1T-PtSe$_{2}$, neutral interstitial H atom, under +1.5% of biaxial strain in the (0001) plane, 27-atom cell, Pt-rich; PET-OMAD-S (machine-learned potential) (remark: doubtful: it includes the strain energy of another functional's geometry); E$_{form}$: 0.60 eV
TaZrC$_{2}$ [R$\bar{3}$m, rhombohedral], neutral interstitial H atom, 28-atom cell, from the pure elements; PET-OMAD-S (machine-learned potential); E$_{form}$: 1.14 eV
Ga$_{2}$InSc$_{3}$N$_{6}$ [Cm, monoclinic], neutral Sc-on-Ga antisite (site 1 of 2), 24-atom cell, from the pure elements; DFT (r2SCAN); E$_{form}$: -4.03 eV
CoNiSi4 [R-3m], neutral Co vacancy, 24-atom cell, from the pure elements; vdW-DF-cx (remark: doubtful: it includes the strain energy of another functional's geometry); E$_{form}$: 2.85 eV
Ge$_{3}$Si$_{3}$N$_{8}$ [R3, rhombohedral], neutral interstitial O atom, 28-atom cell, from the pure elements; SevenNet-0 (machine-learned potential); E$_{form}$: 1.21 eV
anatase-type IrO$_{2}$, neutral interstitial H atom, 30-atom cell, O-rich; MACE-MPA-0 (machine-learned potential); E$_{form}$: -0.22 eV
Zn$_{2}$CdMg$_{3}$Se$_{6}$ [P3m1, trigonal], neutral vacant Mg site (site 2 of 3), 36-atom cell, from the pure elements; optB88-vdW (remark: doubtful: it includes the strain energy of another functional's geometry); E$_{form}$: 4.84 eV
KBiF6 [Ia-3], neutral Bi vacancy, 32-atom cell, from the pure elements; PBEsol+D3(BJ); E$_{form}$: 14.11 eV
β-AlLiH$_{4}$, neutral Al-on-Li antisite, 60-atom cell, from the pure elements; SCAN (remark: doubtful: it includes the strain energy of another functional's geometry); E$_{form}$: 3.65 eV
TiO2-II [Pbcn], neutral O vacancy, 24-atom cell, O-rich; rSCAN (remark: doubtful: it includes the strain energy of another functional's geometry); E$_{form}$: 5.87 eV
luzonite Ga$_{3}$AlAs$_{4}$ [P$\bar{4}$3m, cubic], neutral interstitial H atom, 64-atom cell, from the pure elements; DFT-PBEsol (remark: doubtful); E$_{form}$: 1.53 eV
ZnMgO$_{2}$ [P3m1, trigonal], neutral interstitial H atom, 36-atom cell, from the pure elements; DFT (LDA) (remark: doubtful: it includes the strain energy of another functional's geometry); E$_{form}$: 0.88 eV
AlYSi [Cmcm, orthorhombic], neutral Al-on-Y antisite, 36-atom cell, from the pure elements; DFT-PBE (remark: doubtful: it includes the strain energy of another functional's geometry); E$_{form}$: 3.00 eV
Sb2As2Se3Te3 [Cm], neutral Te vacancy (site 2 of 3), 30-atom cell, from the pure elements; DFT (LDA) (remark: doubtful: it includes the strain energy of another functional's geometry); E$_{form}$: 1.36 eV
NiCoHfSi$_{2}$ [I$\bar{4}$m2, tetragonal], neutral vacant Hf site, 25-atom cell, from the pure elements; DFT (r2SCAN) (remark: doubtful: it includes the strain energy of another functional's geometry); E$_{form}$: 4.38 eV
ZnCaO$_{2}$ [P3m1, trigonal], neutral Zn interstitial, 36-atom cell, from the pure elements; DFT (r2SCAN) (remark: doubtful: it includes the strain energy of another functional's geometry); E$_{form}$: 0.40 eV